Computed values

With r2SCAN, we obtain for HfTi4Al in Cmmm an incompressibility of 101 GPa.

Calculations on EuRu2P2 in I4/mmm with r2SCAN yield a magnetization of 0.92 T and a spin polarization ratio at the Fermi level of 34 %.

Calculations on CaRhSi3 in I4mm with r2SCAN yield a position of the reflectivity dip of 510 nm and a dip reflectance of 45 %.

Calculations on HfRe$_2$ in P6$_3$/mmc, #194 with r2SCAN yield a C11 of 382 GPa, a C12 of 244 GPa, a C13 of 202 GPa, a C33 of 427 GPa and a C44 of 81.5 GPa.

Calculations on Ag$_3$Al$_8$Y$_3$ in Immm, #71 with r2SCAN yield a real part ε$_1$ of the complex permittivity for 633 nm light of -0.45 and an ε″(633 nm) of 28.

With r2SCAN, we obtain for EuIr$_2$O$_{12}$Sr$_7$ in R32, #155 a DOS(E$_F$) (with SOC) of 0.39 per eV per atom.

With r²SCAN+U, we obtain for Ba$_2$LaO$_6$W in P2$_1$/c, #14 a W local moment of 0.43 μB.

With r2SCAN, we obtain for EuO$_6$PdSb in P-31c, #163 a calculated direct gap E$_g$^dir of 0.35 eV and a calculated band gap in the presence of spin-orbit coupling of 0.33 eV.

With r2SCAN, we obtain for Eu$_3$O$_6$V in Cmc2$_1$, #36 a mean atomic volume of 15.2 Å^3/atom.

With r²SCAN+U, we obtain for C$_3$Fe$_2$O$_9$ in R3, #146 an E$_f$ of -1.49 eV/atom.

With r2SCAN, we obtain for Mo$_2$O$_4$Zn in Fd-3m, #227 an asymptotic Curie temperature of -1860 K.

Calculations on Ag$_4$Ca$_3$Sn$_7$ in C2/m, #12 with r2SCAN yield a density of states at the Fermi energy of 0.32 per eV per atom.

Calculations on CuMgSi in C2/m, #12 with r2SCAN yield an E$_f$ of -0.11 eV/atom.

With r²SCAN+rVV10, we obtain for BiInS$_3$ in Ama2, #40 (remark: elastically unstable) a density of 5.55 g cm⁻³.

With r²SCAN shifted to the HSE06 gap+SOC, we obtain for HgPoRb$_2$ in Fm-3m, #225 an optical absorption coefficient for vertical transitions at a wavelength of 589 nm of 46 per μm and an ideal solar conversion efficiency of a 0.5 micron thick PV cell without phonon-assisted absorption of 29.5 %.

With r²SCAN+rVV10, we obtain for C$_8$H$_{20}$NiO$_8$ in P-1, #2 a conduction-band effective mass along a of 36 mₑ.

With r²SCAN+rVV10 shifted to the HSE06 gap, we obtain for C$_{15}$H$_{17}$Cl$_2$NO in Cc, #9 a threshold energy for direct absorption of 1 per micrometer of 4.61 eV, a calculated blueshift of the absorption onset from the bandgap of 0.07 eV, a threshold energy for direct absorption of 10 per micrometer of 5.37 eV, an optical absorption coefficient for vertical transitions at a wavelength of 589 nm of 0.00 per μm and an ideal solar conversion efficiency of a 0.5 micron thick PV cell without phonon-assisted absorption of 0.0 %.

With r2SCAN, we obtain for BiCaO$_6$Rh$_2$ in R3, #146 a C15 of -4.4 GPa.

With HSE06, we obtain for BaLaNO in Pmc2$_1$, #26 a calculated direct gap E$_g$^dir of 2.30 eV and a calculated band gap in the presence of spin-orbit coupling of 1.74 eV.

Calculations on Ga$_2$NbV in P4/mmm, #123 with r2SCAN yield a position of the reflectivity dip of 420 nm and a dip reflectance of 43 %.

With r2SCAN, we obtain for AlIn$_4$Sc$_5$ in P4/mmm, #123 a density of states at the Fermi energy of 0.53 per eV per atom.

With r2SCAN, we obtain for AgAsO$_5$Ti in C2/c, #15 a mean atoms-in-molecules (AIM) basin volume for Ag of 17.8 Å^3, a mean atoms-in-molecules (AIM) basin volume for Ti of 6.9 Å^3, a mean atoms-in-molecules (AIM) basin volume for As of 7.5 Å^3 and a mean atoms-in-molecules (AIM) basin volume for O of 13.3 Å^3.

With r²SCAN+rVV10 shifted to the HSE06 gap, we obtain for LiRbS$_2$Sn in C2/m, #12 a n(0) of 2.25, an ε$_∞$ of 5.05, a 589 nm refractive index of 2.43, a Δn(λ → ∞) of 0.265, a refractive-index anisotropy at 589 nm of 0.366 and a threshold energy for direct absorption of 1 per micrometer of 2.60 eV.

With r²SCAN+rVV10, we obtain for Rb2PbO2 in P-1 a 4p-projected electron count per Rb site in the occupied bands of 5.9, a VBM-referenced center of mass of the occupied Rb 4p partial DOS of -10.47 eV, a 6s-projected electron count per Pb site in the occupied bands of 1.5, a VBM-referenced center of mass of the occupied Pb 6s partial DOS of -6.46 eV, a 6p-projected electron count per Pb site in the occupied bands of 1.4 and a VBM-referenced center of mass of the occupied Pb 6p partial DOS of -2.07 eV.

With r²SCAN shifted to the HSE06 gap, we obtain for Ag$_6$F$_{14}$Zn$_3$ in P3, #143 a threshold energy for direct absorption of 10 per micrometer of 0.86 eV and an ideal solar conversion efficiency of a 0.5 micron thick PV cell without phonon-assisted absorption of 23.7 %.

With r²SCAN+rVV10, we obtain for C$_{10}$H$_{14}$CuN$_2$O$_7$S$_2$ in P-1, #2 a mean atoms-in-molecules (AIM) basin volume for N of 12.4 Å^3, a mean atoms-in-molecules (AIM) basin volume for H of 3.9 Å^3, a mean atoms-in-molecules (AIM) basin volume for Cu of 11.1 Å^3, a mean atoms-in-molecules (AIM) basin volume for C of 10.2 Å^3, a mean atoms-in-molecules (AIM) basin volume for O of 16.8 Å^3 and a mean atoms-in-molecules (AIM) basin volume for S of 14.8 Å^3.

With r²SCAN+U, we obtain for AlCr$_3$FeMgO$_8$ in P1, #1 an energy offset ΔE to the next same-spin valence band of 0.85 eV.

Calculations on Ca2H3Cl in P-3m1 with HSE06 yield a calculated direct gap E$_g$^dir of 2.71 eV and a calculated band gap in the presence of spin-orbit coupling of 2.56 eV.

Calculations on F$_8$GaMoNa$_2$ in Cmmm, #65 with r²SCAN+U shifted to the HSE06 gap yield an index of refraction for a-polarized light (589 nm) of 1.50, an index of refraction along b at a wavelength of 589 nm of 1.46 and a RI at 589 nm (along c) of 1.50.

With r2SCAN, we obtain for Ge$_3$NiSr$_2$ in Fmmm, #69 an average interband ε₂ between 800 and 2500 nm of 20.

With r2SCAN, we obtain for IrNi$_2$Sr$_2$ in C2/c, #15 an interband imaginary permittivity ε″ at 3 eV of 9.5 and an interband imaginary permittivity ε″ at 5 eV of 4.6.

With r2SCAN, we obtain for Sr2Au4Zn3In in P-4m2 an interband imaginary permittivity ε″ at 0.5 eV of 82, an interband imaginary permittivity ε″ at 0.75 eV of 64, an interband imaginary permittivity ε″ at 1 eV of 37, an interband imaginary permittivity ε″ at 1.25 eV of 32, an interband imaginary permittivity ε″ at 1.5 eV of 26 and an interband imaginary permittivity ε″ at 2 eV of 14.